Simulation summary

AgIn2Ga9 (P4/mmm) by DFT-r2SCAN → closest Ag–Ga contact distance 2.78 angstrom, nearest-neighbour Ga–Ga distance 2.78 angstrom, closest In–Ga contact distance 3.02 angstrom
Cs2Th(PO4)2 (I41/amd) by DFT-r2SCAN → closest P–O contact distance 1.54 angstrom, closest Th–O contact distance 2.39 angstrom, closest Cs–O contact distance 3.00 angstrom
SnZnCu₄La₂ (P3̄m1, no. 164) by DFT-r2SCAN → closest Cu–Zn contact distance 2.59 angstrom, closest Cu–Sn contact distance 2.64 angstrom, closest La–Cu contact distance 2.85 angstrom
Au₂TlKTe₂ (P3̄m1, no. 164) by r2SCAN+rVV10 → closest Au–Te contact distance 2.71 angstrom, closest Tl–Au contact distance 3.50 angstrom, closest K–Te contact distance 3.58 angstrom
GaZnCu₂ (Fm3̄m, no. 225) by DFT-r2SCAN → closest Cu–Ga contact distance 2.55 angstrom, closest Cu–Zn contact distance 2.55 angstrom
YbNi2Ge (P63/mmc) by DFT-r2SCAN → closest Ni–Ge contact distance 2.38 angstrom, closest Yb–Ni contact distance 2.79 angstrom
K2AuPO4 (P21/m) by DFT-r2SCAN → closest P–O contact distance 1.52 angstrom, closest Au–O contact distance 2.03 angstrom, closest K–O contact distance 2.62 angstrom
AgSc₂La (P4/mmm, no. 123) by DFT-r2SCAN → closest Sc–Ag contact distance 2.97 angstrom, nearest-neighbour La–La distance 3.49 angstrom
PdCrTe6 (P-1) by r2SCAN+rVV10 → closest Cr–Te contact distance 2.64 angstrom, closest Pd–Te contact distance 2.73 angstrom
CuRhZr (Cmcm, no. 63) by DFT-r2SCAN → nearest-neighbour Cu–Cu distance 2.54 angstrom, closest Rh–Cu contact distance 2.62 angstrom, closest Zr–Rh contact distance 2.72 angstrom
Zn₅Rh₂Ba₅ (C2/m, no. 12) by DFT-r2SCAN → closest Rh–Zn contact distance 2.50 angstrom, closest Ba–Zn contact distance 3.30 angstrom, closest Ba–Rh contact distance 3.32 angstrom, nearest-neighbour Zn–Zn distance 3.32 angstrom
Tl₂TeSe₂ (C2/c, no. 15) by r2SCAN+rVV10 → nearest-neighbour Se–Se distance 2.41 angstrom, closest Te–Se contact distance 2.83 angstrom, closest Tl–Te contact distance 3.32 angstrom
V₁₁Ta₂ (R3̄m, no. 166) by DFT-r2SCAN → nearest-neighbour V–V distance 2.31 angstrom, closest Ta–V contact distance 2.82 angstrom
PuThBr₆ (R3̄, no. 148) by r2SCAN+U → closest Th–Br contact distance 2.86 angstrom, closest Pu–Br contact distance 3.02 angstrom
K2LaPmTe4 (P2/m) by r2SCAN+rVV10 → closest Pm–Te contact distance 3.17 angstrom, closest La–Te contact distance 3.22 angstrom, closest K–Te contact distance 3.48 angstrom
AlAgCuY (F4̄3m, no. 216) by DFT-r2SCAN → closest Cu–Al contact distance 2.87 angstrom, closest Y–Ag contact distance 2.87 angstrom, closest Y–Cu contact distance 2.87 angstrom
Sn₂Cs₂O₃ (Pnma, no. 62) by r2SCAN+rVV10 → closest Sn–O contact distance 2.05 angstrom, closest Cs–O contact distance 3.02 angstrom
Sn₂Pt₉V (P4/mmm, no. 123) by DFT-r2SCAN → nearest-neighbour Pt–Pt distance 2.74 angstrom, closest V–Pt contact distance 2.74 angstrom, closest Pt–Sn contact distance 2.81 angstrom
Nb₂SrBaO₆ (P4/mmm, no. 123) by DFT-r2SCAN → closest Nb–O contact distance 2.00 angstrom, closest Sr–O contact distance 2.84 angstrom, closest Ba–O contact distance 2.88 angstrom
UAgKCl₆ (P3̄1c, no. 163) by r2SCAN+U → closest U–Cl contact distance 2.65 angstrom, closest Ag–Cl contact distance 2.76 angstrom, closest K–Cl contact distance 3.14 angstrom
GeSiON₂ (Cm, no. 8) by DFT-r2SCAN → closest Si–O contact distance 1.63 angstrom, closest Si–N contact distance 1.71 angstrom, closest Ge–O contact distance 1.75 angstrom
SnZn₃Na₂As₄ (Cm, no. 8) by DFT-r2SCAN → closest Zn–As contact distance 2.38 angstrom, closest Sn–As contact distance 2.62 angstrom, closest Na–As contact distance 2.96 angstrom
GaNi₉V₂ (P4/mmm, no. 123) by DFT-r2SCAN → closest V–Ni contact distance 2.44 angstrom, nearest-neighbour Ni–Ni distance 2.47 angstrom, closest Ni–Ga contact distance 2.49 angstrom
In₃O₄F (Cc, no. 9) by DFT-r2SCAN → closest In–O contact distance 2.04 angstrom, closest In–F contact distance 2.16 angstrom
Mn₂Ca₂O₅ (Ima2, no. 46) by r2SCAN+U → closest Mn–O contact distance 1.92 angstrom, closest Ca–O contact distance 2.29 angstrom
PuCe₂Tl₃S₆ (C2/m, no. 12) by r2SCAN+rVV10 → closest Pu–S contact distance 2.81 angstrom, closest Ce–S contact distance 2.85 angstrom, closest Tl–S contact distance 3.23 angstrom
Pu₂LiNa₃S₆ (C2/m, no. 12) by DFT-r2SCAN → closest Pu–S contact distance 2.69 angstrom, closest Li–S contact distance 2.79 angstrom, closest Na–S contact distance 2.84 angstrom
SnAuAs (C2, no. 5) by r2SCAN+rVV10 → nearest-neighbour As–As distance 2.46 angstrom, closest Au–As contact distance 2.52 angstrom, closest Sn–As contact distance 2.65 angstrom
Rh₃FeLi₂O₈ (R3̄m, no. 166) by r2SCAN+U → closest Li–O contact distance 2.00 angstrom, closest Rh–O contact distance 2.01 angstrom, closest Fe–O contact distance 2.04 angstrom
AgK₂As (Cmcm, no. 63) by r2SCAN+rVV10 → closest Ag–As contact distance 2.54 angstrom, closest K–As contact distance 3.38 angstrom
AlGaMg₆ (Amm2, no. 38) by DFT-r2SCAN → nearest-neighbour Mg–Mg distance 3.01 angstrom, closest Mg–Ga contact distance 3.04 angstrom, closest Mg–Al contact distance 3.05 angstrom
AmReH9 (P63/mmc) by DFT-r2SCAN → closest Re–H contact distance 1.66 angstrom, closest Am–H contact distance 2.54 angstrom